Formula & Symmetry & System & Functional & Remark & Result \\
\hline
monoclinic Al$_{7}$InPAs$_{7}$ & Cm & neutral V$_\text{As}$ defect (site 1 of 5), 32-atom host supercell, chemical potentials taken from the elemental phases & DFT-r2SCAN & - & E$_{form}$ 4.52 eV \\
tetragonal In$_{9}$LaCa$_{2}$ & P4/mmm & Cd$_\text{In}$ defect (site 4 of 4), 1 of 18 replaced & DFT-HSE06 & doubtful: it includes the strain energy of another functional's geometry & substitutional energy 0.17 eV \\
cubic spinel Rh$_{2}$CuO$_{4}$ & - & F$_\text{O}$ defect, 1 of 16 replaced & PBEsol+DMFT & doubtful: differences from other cells or methods may come from unequal k-meshes, smearings or other settings & max. long-lived d moment (PM state) 0.068 μB; largest instantaneous d-shell moment m$_{inst}$ 1.063 μB \\
rhombohedral Tl$_{2}$Pd$_{3}$Se$_{2}$ & R$\bar{3}$m & Te$_\text{Se}$ defect, 1 of 8 replaced & LAK & doubtful: it includes the strain energy of another functional's geometry & substitutional energy 0.24 eV \\
monoclinic Mo$_{5}$V$_{4}$ & C2/m & (110) surface, 14.9 Å thin film & DFT-r2SCAN & - & nearest-neighbor distance averaged over all atoms 2.561 Å; film thickness (nucleus to nucleus) 13.46 Å; shortest interatomic distance d$_{min}$ 2.426 Å \\
tetragonal SnInZn$_{2}$Ba & P4/nmm & (100) surface, 4.6 Å thin film & DFT-HSE06 & - & work function φ 3.43 eV \\
In2CoNiSb2 & - & (11-20) film, about 9 Å thick ({110} on the underlying cubic axes), with Au for the outermost Co & HISS & - & calculated electronic band gap 0.00 eV \\
CrAsTe & P213 & neutral As-on-Cr antisite, 24-atom cell, from the pure elements & PET-OMat-S (machine-learned potential) & - & E$_{form}$ 0.69 eV \\